Simulation summary

Crystal, Symmetry, Case, Theory, Remark, Result
VGe2Sb, "R3m, No. 160", -, LDA+SOC, -, density of states within about 0.2 eV of the Fermi level 0.753 states/eV per atom; mean Fermi velocity 2.438 10⁵ m/s
Hf3TiC4, "R-3m, No. 166", -, DFT (LDA), -, density of states within about 0.2 eV of the Fermi level 0.147 states/eV per atom
CoNiB2, "Amm2, No. 38", -, DFT-PBEsol, -, density of states within about 0.2 eV of the Fermi level 0.513 states/eV per atom; mean Fermi velocity 3.380 10⁵ m/s
NbPSe, "Immm, No. 71", -, DFT (LDA), -, density of states within about 0.2 eV of the Fermi level 0.478 states/eV per atom
Mn2SiGe, P21, "(001) surface, 9.2 Å film", DFT-PBE, -, density of states within about 0.2 eV of the Fermi level 0.720 states/eV per atom; spin polarisation near the Fermi level -17.62 %; largest spin moment on one atom 2.764 μB
Zr2Co2In(100), "P4/mbm, No. 127", film 3.5 angstroms in thickness, DFT-PBEsol, -, density of states within about 0.2 eV of the Fermi level 0.782 states/eV per atom
LaRu2P2, I4/mmm, -, DFT-r2SCAN, -, density of states within about 0.2 eV of the Fermi level 0.497 states/eV per atom
Hf2ZrCN2, "I4mm, No. 107", -, DFT-PBEsol, -, density of states within about 0.2 eV of the Fermi level 0.240 states/eV per atom
SrMg(110), "Pm-3m, No. 221", film 17.8 angstroms in thickness, revPBE, -, density of states within about 0.2 eV of the Fermi level 1.010 states/eV per atom
AlCu, "R-3m, No. 166", -, DFT-PBEsol, -, density of states within about 0.2 eV of the Fermi level 0.312 states/eV per atom; mean Fermi velocity 9.845 10⁵ m/s
TaNbN2(11-20), "P-6m2, No. 187", film 8.9 angstroms in thickness, r2SCAN+SOC, -, density of states within about 0.2 eV of the Fermi level 0.278 states/eV per atom
TiFe, -, "(110) film, about 8 Å thick, with Ru for the outermost Fe", rev-vdW-DF2, -, density of states within about 0.2 eV of the Fermi level 0.738 states/eV per atom
WTiO4, "Cmmm, No. 65", -, DFT (LDA), -, density of states within about 0.2 eV of the Fermi level 0.586 states/eV per atom
SnPbGe2(100), "Pmn21, No. 31", film 8.8 angstroms in thickness, rev-vdW-DF2, doubtful, density of states within about 0.2 eV of the Fermi level 0.170 states/eV per atom
Ag, Fm-3m, "(110) surface, 8.5 Å film", revPBE+D3(BJ), doubtful, density of states within about 0.2 eV of the Fermi level 0.321 states/eV per atom
TaNbRu2(110), "P4/mmm, No. 123", film 4.3 angstroms in thickness, DFT-r2SCAN, -, density of states within about 0.2 eV of the Fermi level 1.127 states/eV per atom
Ru(111), "Fm-3m, No. 225", film 15.2 angstroms in thickness, optB88-vdW, -, density of states within about 0.2 eV of the Fermi level 1.226 states/eV per atom
Be2Mn, P63/mmc, "(10-10) surface, 10.7 Å film", DFT-PBEsol, doubtful, density of states within about 0.2 eV of the Fermi level 0.765 states/eV per atom
Co2Cu(001), "P2/m, No. 10", film 18.2 angstroms in thickness, DFT-PBEsol, -, density of states within about 0.2 eV of the Fermi level 1.081 states/eV per atom; spin polarisation near the Fermi level -70.00 %; largest spin moment on one atom 1.734 μB
PtNiAl2, "P21, No. 4", -, r2SCAN+rVV10, doubtful, density of states within about 0.2 eV of the Fermi level 0.205 states/eV per atom
V3B4, Immm, -, DFT (LDA), -, density of states within about 0.2 eV of the Fermi level 0.408 states/eV per atom
Ge4Si3C, "P3m1, No. 156", -, DFT-r2SCAN, -, density of states within about 0.2 eV of the Fermi level 0.078 states/eV per atom
FeCoB2, Pmn21, -, DFT-r2SCAN, -, density of states within about 0.2 eV of the Fermi level 0.444 states/eV per atom; spin polarisation near the Fermi level -51.37 %; largest spin moment on one atom 1.808 μB
PdAu(11-20), "R-3m, No. 166", film 9.9 angstroms in thickness, DFT-PBE, doubtful, density of states within about 0.2 eV of the Fermi level 0.793 states/eV per atom
NbSiC2(11-20), "P63mc, No. 186", film 8.0 angstroms in thickness, DFT-PBE, -, density of states within about 0.2 eV of the Fermi level 0.416 states/eV per atom
TlGaSeTe, "R3m, No. 160", "free-standing 2D crystal, 2-layer slab", PBE+D3(BJ), -, density of states within about 0.2 eV of the Fermi level 0.090 states/eV per atom
ZrCuSiP, "P4/nmm, No. 129", -, DFT-PBEsol, -, density of states within about 0.2 eV of the Fermi level 0.166 states/eV per atom
HfTi2, C2/m, "(100) surface, 4.8 Å film", BLYP, -, density of states within about 0.2 eV of the Fermi level 1.572 states/eV per atom
PdAl2(111), "Fm-3m, No. 225", film 17.2 angstroms in thickness, MS2, -, density of states within about 0.2 eV of the Fermi level 0.385 states/eV per atom
TaWSe4, "C2/m, No. 12", "free-standing 2D crystal, 1-layer", r2SCAN+D3(BJ)-ATM, -, density of states within about 0.2 eV of the Fermi level 0.497 states/eV per atom
C14 TaCr2(10-10), -, film 12.6 angstroms in thickness, DFT-PBEsol, doubtful, density of states within about 0.2 eV of the Fermi level 1.146 states/eV per atom
TaMoSe4, Cm, -, LDA (VWN), -, density of states within about 0.2 eV of the Fermi level 0.537 states/eV per atom